Calculated properties

## hexagonal gallium(III) nitride, As_N-B_Ga, charge +2
r²SCAN results
mean Bader charge on 2 Ga atoms at 3.2 Å from the defect centre: 1.62 e
Bader charge on a single N atom at 3.2 Å from the defect centre: -1.60 e
Bader charge on a single Ga atom at 3.5 Å from the defect centre: 1.62 e
Bader charge on a single N atom at 3.6 Å from the defect centre: -1.60 e
Bader charge on a single Ga atom at 3.6 Å from the defect centre: 1.62 e
Bader charge on a single Ga atom at 3.8 Å from the defect centre: 1.62 e